a near-interface V_Si at the polar faces of 4H-SiC under nitrided SiO2 (0.6 Å into the 4H-SiC from interface 1, the Si face, (0001), of 4H-SiC against nitrided SiO2, at a site bonded to 3 C + 1 N) was studied in DFT-HSE06 (remark: one site in one model), where its net spin polarization N↑ − N↓ in charge state -4 equals 0.00 μ_B and its shortest C-C distance across the vacancy in charge state -4 equals 3.31 Å.